Calculated properties

HISS predicts that a regular Si atom (as a self-trapping site) near the interface of nitrided SiO2 on Si(001) (2.8 Å into the amorphous SiO2 from interface 1, at a site bonded to 2 N + 2 O, Fermi level at the VBM of Si) (remark: one site in one model; not checked against measurements) has a formation energy from the neutral site as built (charge 0) of 0.00 eV.
r2SCAN-D4/SMD//B3LYP-D4 gives the aqueous cleavage of the Al-P bond of AlCl2(H2O)-PH2 (a cluster model of AlP) by H3PO4 (3 further explicit waters, etchant at 1 mol/L, a path on which the metal first binds the new group) (remark: this method missed its lab check; the vibrations don't confirm a saddle; the metal has fewer neighbors than in many solids, so may react far more easily than its film; the metal may hold too few waters; ωB97M-V's barriers on metals are below measured ones) a Gibbs energy barrier at 25 °C (largest rise from the reactants or any minimum reached first) of 38.7 kJ/mol and a log10 of the Eyring rate per bond in s⁻¹ (25 °C, 1 mol/L of etchant) of 6.0.
r2SCAN on r2SCAN+rVV10 geometries predicts that a free-standing (100) film of 6 cation layers cut from antipolar orthorhombic (Pbca) ZrO2 (indexed on a 10.1 × 5.3 × 5.1 Å cell, bare) (remark: not checked against measurements; it may have no barrier to the lower form; only metastable) has a surface energy (mean of both faces) of 1.9 J/m2, an energy relative to the bulk monoclinic (P21/c) phase of 562.6 meV per cation and a magnitude of the difference between its faces' vacuum levels of 0.00 eV.
DFT-HSE06 predicts that Be on Ga's site next to Mn on Ga's site in wurtzite GaN (P63mc) (in its lowest form at each charge) (remark: its two charges lie on unlike sites or axes; not checked against measurements) has a transition level above the valence band top at a hydrostatic volume change of -1.5% (0/-1) of 1.388 eV, a transition level above the valence band top at a hydrostatic volume change of +1.5% (0/-1) of 1.312 eV, a transition level above the valence band top at +2% biaxial strain in the (001) plane (0/-1) of 1.115 eV, a transition level above the valence band top at -1% strain under uniaxial stress along [100] in the most favourable orientation (0/-1) of 1.351 eV and a transition level above the valence band top at +1% strain under uniaxial stress along [100] in the most favourable orientation (0/-1) of 1.335 eV.
CCSD(T)//ωB97X-D3(BJ) gives gaseous Fe(CO)2(NO) (name: dicarbonyl(nitrosyl)iron) (remark: not checked against measurements; a ground state's spin is unsure) an adiabatic electron affinity of 1.84 eV and an anion vertical detachment energy of 2.10 eV.
HSE06 on r2SCAN geometries gives an O atom (bonded to 1 In, 1 Ga and 1 Zn; 3.19 Å from the defect) at an O vacancy holding one H (charge +1; as H on metal; the missing O was bonded to 1 In and 2 Zn; nearest metals Zn at 1.9 Å, Zn at 2.0 Å, In at 2.1 Å, In at 3.3 Å and Ga at 3.4 Å) in amorphous indium gallium zinc oxide with an atomic ratio of In:Ga:Zn = 3:1:2 (remark: such values missed their lab check; a learned potential made the glass) a quadrupole coupling C_Q of ¹⁷O of 5.85 MHz.
PW6B95-D3(BJ)//ωB97X-D3(BJ) predicts that the insertion reaction MoO2Cl2 + GeH2 → MoO2(GeH2Cl)Cl in the gas phase (remark: the same calculation in ωB97M-V missed its lab check on activation energies) has a transition-state enthalpy at 298 K (relative to the separated reactants, singlet path, step 2 of 2) of -130.4 kJ/mol.
ωB97M-V/SMD//B3LYP-D4 with no outer waters and a literature proton hydration energy predicts that the acid dissociation [Ni(C3H4N2)2(H2O)4]²⁺ ⇌ [Ni(C3H4N2)2(OH)(H2O)3]⁺ + H⁺ in water (ligand, in any protonation state: pyrazole) (remark: this method missed its lab check; the method's mean absolute error on like measurements is 4.1 log units) has a pKa at 25 °C of 8.4 and a standard Gibbs energy of reaction at 25 °C of 47.8 kJ/mol.
DFT-r2SCAN predicts that aluminum at the Σ9 (114)[1-10] symmetric tilt grain boundary in bcc tungsten (replacing the least crowded tungsten atom, one solute atom for every 0.85 nm²) (remark: this method missed its lab check) has a segregation energy from a substitutional site in bulk W (negative if bound) of -0.37 eV.
RPBE on rescaled rev-vdW-DF2 geometries predicts that Ir substituting for one Ni atom at a depth of 1.4 Å in Al-terminated NiAl(100) (remark: the same calculation in rev-vdW-DF2 missed its lab check on pure metals) has a segregation energy (from the like site 4.3 Å deep, negative if this site is favored) of -0.14 eV.
DFT-r2SCAN predicts that cubic trimolybdenum silicide (Mo3Si) (Pm-3n) (Cr3Si prototype, [110] tensile loading, all other stresses zero) has a strain energy (at 1% tensile strain) of 1.5 meV/atom, a strain energy (at 2.5% tensile strain) of 8.9 meV/atom, a strain energy (at 5% tensile strain) of 33.7 meV/atom, a strain energy (at 7.5% tensile strain) of 71.6 meV/atom, a strain energy (at 10% tensile strain) of 119.8 meV/atom and a strain energy (at 12.5% tensile strain) of 175.2 meV/atom.
r2SCAN+rVV10 gives the band of the antisymmetric Si-O stretch of O bonded to two Si (one mode per cell) at the reacting site after the step SiMe3(NMe2) → SiMe3* + NMe2* on clean low-quartz SiO2(0001) terminated by siloxane bridges (1.4 nm² surface cell) (remark: such values missed their lab check in r2SCAN+rVV10; the product may have lower forms) a harmonic wavenumber of 1093 cm-1 and a harmonic wavenumber with D in place of H of 1094 cm-1.
DFT-r2SCAN gives an interstitial H atom complexed with an interstitial H atom (H_i–H_i) in alpha-quartz germania (charge 0, atom: Ge with 4 O at 1.74 to 1.75 Å, 3.4 Å from the defect) a Bader charge of Ge (ground state) of 2.52 e and a change in the Bader charge of Ge (from the perfect crystal) of 0.00 e.
r2SCAN with semicore states gives an O atom (bonded to 2 In and 2 Zn at 1.97 to 2.23 Å) in In-Zn-O in the amorphous phase (In:Zn at. ratio 2:1) (pristine, quenched model 6) (remark: such values missed their lab check; a learned potential made the glass) a quadrupole coupling C_Q of ¹⁷O of 1.88 MHz.
rev-vdW-DF2 gives the reaction C2H5* → CH3* + CH2* on Mo/Si-terminated tetragonal MoSi2(110) a C-C distance in the transition state (breaking bond) of 2.06 Å, a magnitude of the transition state's imaginary frequency (rigid slab) of 630 cm-1, a net Bader charge on the adsorbate in the transition state of -0.86 e and a zero-point correction to the forward barrier of -0.08 eV.
LAK on r2SCAN geometries predicts that an O atom (bonded to 4 Zn at 1.88 to 2.03 Å) in In-Zn-O in the amorphous phase (In:Zn at. ratio 1:5) (pristine, quenched model 3) (remark: such values missed their lab check; a learned potential made the glass; the sign means little, as η is near 1) has a quadrupole coupling C_Q of ¹⁷O of -1.77 MHz.